DFT results

gallium chloride GaCl₂ (Pnna)
functional: derived from HSE06, and from the study of self-trapping (r2SCAN+rVV10, with the carrier's self-interaction removed), with any spin-orbit correction
calculated band gap, with any spin-orbit shift, less the depth of the self-trapped hole's level: 1.90 eV

As4 K12 O17 (P1)
functional: derived from HSE06, and from the study of self-trapping (r2SCAN+rVV10, with the carrier's self-interaction removed), with any spin-orbit correction
calculated band gap, with any spin-orbit shift, less the depth of the self-trapped hole's level: 1.81 eV

ZnC2O4·2H2O (C2/c)
functional: derived from HSE06, and from the study of self-trapping (r2SCAN+rVV10, with the carrier's self-interaction removed), with any spin-orbit correction
calculated band gap, with any spin-orbit shift, less the depth of the self-trapped hole's level: 1.98 eV

(NH₄)₂C₂O₄·H₂O (Pba2)
functional: derived from HSE06, and from the study of self-trapping (r2SCAN+rVV10, with the carrier's self-interaction removed), with any spin-orbit correction
calculated band gap, with any spin-orbit shift, less the depth of the self-trapped hole's level: 1.30 eV

ordered Rb₀.₅Na₀.₅SnOF₃ (Pnma)
functional: derived from HSE06, and from the study of self-trapping (r2SCAN, with the carrier's self-interaction removed), with any spin-orbit correction
calculated band gap, with any spin-orbit shift, less the depth of the self-trapped hole's level: 1.66 eV

Ca16Hf15TeO48 (P1)
functional: derived from HSE06, and from the study of self-trapping (r2SCAN, with the carrier's self-interaction removed), with any spin-orbit correction
calculated band gap, with any spin-orbit shift, less the depth of the self-trapped hole's level: 1.72 eV

Ge1 O7 V2 (P4̄2₁m)
functional: derived from HSE06, and from the study of self-trapping (r2SCAN+rVV10, with the carrier's self-interaction removed), with any spin-orbit correction
calculated band gap, with any spin-orbit shift, less the depth of the self-trapped hole's level: 2.98 eV

K3H(CO3) (R-3c)
functional: derived from HSE06, and from the study of self-trapping (r2SCAN+rVV10, with the carrier's self-interaction removed), with any spin-orbit correction
calculated band gap, with any spin-orbit shift, less the depth of the self-trapped hole's level: 4.56 eV

F20 H7 N4 Na1 Sc8 (Pm)
functional: derived from HSE06, and from the study of self-trapping (r2SCAN, with the carrier's self-interaction removed), with any spin-orbit correction
calculated band gap, with any spin-orbit shift, less the depth of the self-trapped hole's level: 1.54 eV

K6Si2H5S4Cl (I4)
functional: derived from HSE06, and from the study of self-trapping (r2SCAN, with the carrier's self-interaction removed), with any spin-orbit correction
calculated band gap, with any spin-orbit shift, less the depth of the self-trapped hole's level: 3.00 eV

calcium bismuth niobium oxide Ca₂BiNbO₆ (R3)
functional: derived from HSE06, and from the study of self-trapping (r2SCAN, with the carrier's self-interaction removed), with any spin-orbit correction
calculated band gap, with any spin-orbit shift, less the depth of the self-trapped hole's level: 1.78 eV

O9 Rb6 V2 (P2₁)
functional: derived from HSE06, and from the study of self-trapping (r2SCAN, with the carrier's self-interaction removed), with any spin-orbit correction
calculated band gap, with any spin-orbit shift, less the depth of the self-trapped hole's level: 2.44 eV